1. strontium peroxide (SrO2) (#71), (010) surface, 10.9 Å film: HISS (remark: doubtful: it includes the strain energy of another functional's geometry) γ_surf 0.9 J/m2
2. TiS (P-6m2): GFN1-xTB (tight binding) DOS near E_F (about ±0.4 eV) 2.729 states/eV per atom
3. L12 PdCu3 (#221), (311) surface, 6.6 Å film: HISS electron work function 4.6 eV
4. AuAgCu2 (Pmmm), neutral Cu-on-Ag antisite, 32-atom cell, from the pure elements: DFT-LDA (remark: doubtful: it includes the strain energy of another functional's geometry) E_form 0.3 eV
5. ordered In0.4Ga0.6P0.8As0.2 (#8): r2SCAN meta-GGA formation enthalpy -0.4 eV/atom
6. Al3In2As2Sb3 (Cm): evGW0@r²SCAN calculated energy band gap 1.4 eV
7. Ba1 Ir1 O6 Sc1 (#149), neutral interstitial H atom (H_{i}), 27-atom cell: HLE17 DOS near E_F (about ±0.4 eV) 0.349 states/eV per atom, DOS spin polarization near E_F 77.32 %, total spin moment m_s of the cell 7 μB, maximum local spin moment 1.198 μB
8. CaRh2B2 (Fddd), (010) surface, 4.6 Å film: r²SCAN+SOC calculated energy band gap 0.0 eV